Simulation summary

[r2SCAN+rVV10] orthorhombic (Pca2_1) Hf0.5Zr0.5O2(001) ferroelectric capacitor with Ti-terminated TiN(111) electrodes at zero bias, 8 cation planes thick, ordered alloy, rock-salt TiN strained to fit the film, abrupt single-domain model, polarization counted from cubic fluorite, with Ti in place of all the outermost cations at its top interface, polarized away from the top interface (remark: the same calculation in HSE06 missed its lab check; the film became distorted at an interface): electron barrier (interface that the polarization points toward) = 0.43 eV